DFT-PBEsol predicts that SrHOI [C2/m] has a softest optical mode frequency at q = 0 (negative if unstable) of 42.53 cm-1, an ε∞ (isotropic average) of 3.458 and a directionally averaged long-wavelength refractive index of 1.859.

HSE06+BSE gives SrPbMgH6 [P3m1, No. 156] (+1.2% [0001]/[1-100] shear strain) a median optical transition energy of 4.115 eV.

DFT-HSE06 predicts that Cs2PdHgBr6 [I4/mmm, No. 139] has an enthalpy of formation of -1.19 eV per atom.

DFT-PBEsol predicts that SrAlGeH [P3m1, No. 156] (+1% equibiaxial strain in (10-10)) has an effective mass of electrons of 0.22 m0.

mBEEF gives CClN [Pmmn, No. 59] (external pressure of 3 GPa) an effective mass of electrons of 0.85 m0.

rMS-RPBEl gives AuPd2NiSn2 [P3m1, No. 156] a density of states within about 0.2 eV of the Fermi energy of 0.372 states/eV per atom.

PET-OMat-S (machine-learned potential) gives Y2Ag2Ga3 [C2/m, No. 12] (remark: without LO-TO splitting) a maximum zone-center phonon frequency (no LO-TO splitting) of 202 cm-1.

MACE-MPA-0 (machine-learned potential) gives Co7Ga [I4/mmm] a softest optical mode frequency at q = 0 (negative if unstable) of 125.6 cm-1.

optB88-vdW predicts that CSe2 [P42/mnm] (started as P41212) has an energy relative to the P42/mnm phase of -6.72 meV atom⁻¹.

rVV10 gives CCl2F3I [Cmce] an average volume per atom of 20.8 A^3/atom.

DFT-HSE06 gives ordered Sn0.5GeSi1.5N4 [Cc, No. 9] an effective mass of electrons of 0.36 m0.

GFN1-xTB (tight binding) predicts that B3P2As [Pmm2, No. 25] (remark: without LO-TO splitting) has a maximum zone-center phonon frequency (no LO-TO splitting) of 763 cm-1.